Computed values

Crystal & Symmetry & Case & Method & Remark & WF [eV] & experiment \\
\hline
HfTiSi4 & F222 & (110) surface, 6.4 Å film & DFT-PBE & - & 4.03 & - \\
ordered W$_{0.5}$Mo$_{0.5}$Te$_2$ & No. 31 & 2D form, number of layers: 2 & PBE+D3(BJ) & - & 4.39 & - \\
TiMo$_2$ intermetallic & No. 69 & (0 1 0) surface plane, thickness t = 9.1 Å & DFT (LDA) & - & 4.94 & - \\
anti-Ruddlesden-Popper Sr4Sb2O & I4/mmm & (100) surface, 12.3 Å film & DFT-PBEsol & - & 2.97 & - \\
ruthenium nickel silicide RuNi$_2$Si$_6$ & No. 71 & (0 0 1) surface plane, thickness t = 11.6 Å & DFT-PBEsol & - & 5.08 & - \\
magnesium copper tin selenide MgCu$_2$SnSe$_4$ & No. 12 & (1 0 0) surface plane, thickness t = 6.3 Å & PBE+D3(BJ) & - & 5.30 & - \\
TiZrNTe$_2$ & - & Sb$_\text{Zr}$ in a sheet, site fraction 1/7 & DFT-PBEsol & doubtful & 4.21 & - \\
TaNb$_2$Ru$_9$ intermetallic & No. 164 & (0001) surface plane, thickness t = 13.3 Å & DFT-PBEsol & - & 4.77 & - \\
CoNi$_2$Al$_3$ intermetallic & No. 164 & (10-10) surface plane, thickness t = 17.5 Å & r2SCAN+rVV10 & - & 4.52 & - \\
Ta (tantalum metal) & - & thin (001)-oriented layer, roughly 10 Å in thickness, outermost Ta sites occupied by Ti & DFT-PBE & - & 3.26 & - \\
NbAs & I41md & (100) surface, 8.6 Å film & DFT-PBEsol & - & 4.63 & - \\
hcp Cd & P63/mmc & (0001) surface, 10.6 Å film & DFT-PBEsol & - & 3.96 & Cd (hexagonal close-packed, P63/mmc): work function = 4.07 eV (photoelectric) \\
NiCuAl$_2$ intermetallic & No. 123 & (1 1 0) surface plane, thickness t = 4.1 Å & DFT-PBEsol & - & 4.77 & - \\
YCoC2 & Amm2 & (010) surface, 9.0 Å film & DFT (r2SCAN) & - & 4.07 & - \\
manganese zinc oxide MnZnO$_2$ & No. 187 & (11-20) surface plane, thickness t = 5.3 Å & DFT-PBEsol & not the ground state & 3.56 & - \\
AuIn & - & (110) film, about 8 Å thick, with Ag for the outermost Au & DFT-PBE & - & 4.22 & - \\
Fe$_3$Ni$_2$ intermetallic & - & thin (001)-oriented layer, approximately 13 Å in thickness, {100}-oriented in the parent tetragonal frame, platinum in place of the outermost nickel & DFT-PBEsol & - & 5.18 & - \\
RuIr intermetallic & No. 187 & (11-20) surface plane, thickness t = 9.5 Å & DFT (LDA) & - & 5.08 & - \\
LiPdGa2 & Fm-3m & (110) surface, 4.4 Å film & rev-vdW-DF2 & - & 4.11 & - \\
Sn2Ge2H & - & sheet, with F for the outermost H & DFT-PBE & doubtful & 7.33 & - \\
MoSiO4 & Cmmm & (100) surface, 12.7 Å film & DFT (LDA) & - & 6.12 & - \\
TaC & - & (001) film, about 11 Å thick, with Nb for the outermost Ta & DFT (r2SCAN) & - & 3.54 & - \\
VSnSe4 & P2/m & sheet, 2 layers & DFT (LDA) & - & 5.64 & - \\
marcasite iron ditelluride (0 1 0) surface & - & thickness t = 9.1 Å & DFT (LDA) & doubtful & 4.94 & - \\
Si$_3$C (11-20) surface & No. 160 & thickness t = 5.1 Å & DFT (LDA) & - & 5.09 & - \\
auricupride (AuCu$_3$) & - & (1 1 1) surface plane, thickness t = 4.3 Å & DFT-PBEsol & - & 5.09 & - \\
TaP & I41md & (110) surface, 8.3 Å film & DFT-PBEsol & - & 4.10 & - \\
barium strontium ruthenium oxide BaSrRuO$_4$ & No. 107 & (1 0 0) surface plane, thickness t = 7.8 Å & PW91 & - & 2.56 & - \\
titanium niobium boride TiNbB$_2$ & No. 38 & (0 1 0) surface plane, thickness t = 8.2 Å & DFT-PBEsol & - & 3.94 & - \\
AgCu$_2$Sn$_2$ intermetallic & No. 12 & (1 0 0) surface plane, thickness t = 11.6 Å & DFT-PBEsol & - & 4.48 & - \\
Zr2TiN3 & P-3m1 & (10-10) surface, 5.5 Å film & DFT-PBEsol & - & 3.61 & - \\
Hf2Ag & I4/mmm & (001) surface, 17.7 Å film & DFT-PBEsol & - & 3.91 & - \\